Computed values

tetragonal MoNa3O5 [P4/nmm] was studied in r2SCAN+U (remark: the magnetic order is undecided), where its net spin moment equals 0.11 μB per atom. Within r2SCAN+rVV10, monoclinic Mo3HfCl10 [C2/m] is found to have a volumetric mass density of 3.48 g/cm³, a ΔE vs. competing phases of 13 meV atom⁻¹ and an atomization energy per atom of 4.21 eV/atom.